Within PBEsol, monoclinic Ta$_3$Nb$_2$N$_5$ (space group Cm, no. 8) is found to have an a-axis lattice constant of 12.53 Å, a b of 2.928 Å, a c of 5.824 Å, a theoretical density of 12.47 g cm⁻³, a mean nearest-neighbor separation of 2.209 Å and a β (conventional cell) of 95.60 degrees.
Within PBE+D3(BJ), AuLaH4 (space group Cmmm) (at 4.5 GPa) is found to have an a-axis lattice constant of 4.626 Å, a b of 6.518 Å, a c of 4.526 Å, a theoretical density of 8.273 g cm⁻³, a mean nearest-neighbor separation of 1.753 Å and an avg. NN distance at the La site (10 neighbors) of 2.407 Å.
cubic sodium iodide (NaI) (space group Fm-3m, no. 225) (-1% (111) biaxial strain) was studied in PBEsol, where its a-axis lattice constant equals 6.383 Å, its theoretical density equals 3.830 g cm⁻³, its mean nearest-neighbor separation equals 3.191 Å, its shortest I–neighbor distance in the first coordination shell equals 3.191 Å, its distance from I to its farthest first-shell neighbor equals 3.191 Å and its (111) out-of-plane strain equals 0.956 %. As measured, unstrained NaI (Fm-3m) has a = 6.47 Å and a density of 3.67 g/cm³ (nominal density).
Ti2Co2GeSi (space group P-6) was studied in r2SCAN, where its a-axis lattice constant equals 6.044 Å, its c equals 7.450 Å, its theoretical density equals 6.643 g cm⁻³, its mean nearest-neighbor separation equals 2.405 Å, its shortest Ti–neighbor distance in the first coordination shell equals 2.560 Å and its distance from Ti to its farthest first-shell neighbor equals 3.156 Å.
rhombohedral Ta$_2$CS (space group R-3m, no. 166) (-2.4% (10-10) biaxial strain) was studied in PBEsol, where its a-axis lattice constant equals 3.264 Å, its c equals 17.43 Å, its theoretical density equals 12.88 g cm⁻³, its mean nearest-neighbor separation equals 2.258 Å, its shortest C–neighbor distance in the first coordination shell equals 2.145 Å and its distance from C to its farthest first-shell neighbor equals 2.179 Å.
rhombohedral CdHgSSe (space group R3m, no. 160) (-1% (0001) biaxial strain) was studied in PBEsol, where its a-axis lattice constant equals 4.195 Å, its c equals 20.91 Å, its theoretical density equals 6.629 g cm⁻³, its mean nearest-neighbor separation equals 2.553 Å, its shortest S–neighbor distance in the first coordination shell equals 2.521 Å and its distance from S to its farthest first-shell neighbor equals 2.559 Å.
Zn₃SSeTe (space group P3m1, No. 156) (+1.5% isotropic strain within the (0001) plane) was studied in PBE, where its a-axis lattice constant equals 4.158 Å, its c equals 9.952 Å, its theoretical density equals 4.844 g cm⁻³, its mean nearest-neighbor separation equals 2.467 Å, its shortest Zn–neighbor distance in the first coordination shell equals 2.350 Å and its distance from Zn to its farthest first-shell neighbor equals 2.662 Å.
Within PBEsol, trigonal GaB$_5$P$_3$As$_3$ (space group P3m1, no. 156) is found to have an a-axis lattice constant of 3.347 Å, a c of 17.00 Å, a theoretical density of 4.443 g cm⁻³, a mean nearest-neighbor separation of 2.036 Å, a shortest Ga–neighbor distance in the first coordination shell of 2.297 Å and a distance from Ga to its farthest first-shell neighbor of 2.404 Å.
Within PBEsol, rhombohedral NaLiNb$_2$O$_6$ (space group R3, no. 146) is found to have an a-axis lattice constant of 5.337 Å, a c of 13.81 Å, a theoretical density of 4.559 g cm⁻³ and a mean nearest-neighbor separation of 1.957 Å.
hexagonal Pr$_{10}$Mn$_3$Sb$_3$ (space group P-62m, no. 189) was studied in PBE, where its a-axis lattice constant equals 9.224 Å and its c equals 6.688 Å.
Within r2SCAN, cubic Sr$_2$HfSnO$_6$ (space group Fm-3m, no. 225) is found to have an a-axis lattice constant of 8.175 Å, a theoretical density of 6.911 g cm⁻³ and a mean nearest-neighbor separation of 2.208 Å.
Within PBE, trigonal CdHgZnTe$_3$ (space group P3m1, no. 156) (uniaxial strain ε = +1.6% along [11-20]) is found to have an a-axis lattice constant of 4.581 Å, a c of 11.22 Å, a theoretical density of 6.129 g cm⁻³, a mean nearest-neighbor separation of 2.773 Å, a shortest Te–neighbor distance in the first coordination shell of 2.675 Å and a distance from Te to its farthest first-shell neighbor of 2.867 Å.